DFT results

Calculations on Na2MoO3(O2) (P1) (ISPIN = 1) with r2SCAN+rVV10 yield a D_calc of 3.68 g/cm^3 and an atomisation energy per atom of 4.62 eV atom⁻¹.